Formula & Symmetry & Theory & Remark & Average electron effective mass [m_0] \\
\hline
Na$_2$SrCdCl$_6$ & Fm$\bar{3}$m & AK13 & - & 0.73 \\
ZnLuNO & Pmma & r2SCAN meta-GGA & - & 0.26 \\
Pb$_4$SnSTe$_4$ & R$\bar{3}$m & GGA-PBEsol & doubtful: the gap is so narrow that the bands may be inverted & 0.12 \\
Cs5AuO2Te & P4/mmm & DFT-LDA & doubtful & 0.92 \\
CsMgSb & P4/nmm & TASK & - & 0.34 \\
CsLaS2O8 & P-3m1 & DFT-LDA & - & 1.03 \\
KYIn$_2$Cl$_6$ & R3 & r2SCAN+rVV10 & doubtful: it relaxed to a cell whose proportions differ from the given one's by over 8% & 1.22 \\
Pb$_5$Sn$_2$S$_5$Se$_2$ & R3m & r2SCAN meta-GGA & doubtful: the gap is so narrow that the bands may be inverted & 0.13 \\
RbNaMg2P2 & P4mm & GGA-PBEsol & - & 0.19 \\
Cd$_4$SnSiO$_8$ & P2/m & HISS & - & 0.27 \\
PbGe$_3$Si$_2$N$_8$ & R3m & GGA-PBEsol & - & 0.21 \\
MgCdZnTe$_3$ & P1 & TASK & - & 0.20 \\
CdPbTe$_2$ & R3m & vdW-DF2 & - & 0.18 \\
tetragonal LiYO$_2$ & I4$_1$/amd & r2SCAN meta-GGA & - & 0.49 \\
SrCa$_2$O$_3$ & Immm & GGA-PBEsol & - & 0.38 \\
AsSBr & P6$_3$mc & r2SCAN+D3(BJ) & - & 1.01 \\
FrPdH & Cmcm & r2SCAN meta-GGA & - & 0.56 \\
MgN$_6$ & Fddd & r2SCAN meta-GGA & doubtful: two programs disagree under PBEsol & 2.99 \\
KCaSb & P4/nmm & TASK & - & 0.85 \\
K$_2$TlInBr$_4$ & P2/m & mTASK & doubtful & 0.76 \\
ZnSb$_2$S & R3m & optB88-vdW & - & 0.07 \\
Al2B4As3Sb3 & P3m1 & DFT-LDA & doubtful & 0.19 \\
Mg3BeC8 & Immm & r2SCAN+rVV10 & - & 0.41 \\
Li$_2$CdGeSe$_2$S$_2$ & P1 & GGA-PBEsol & - & 0.30 \\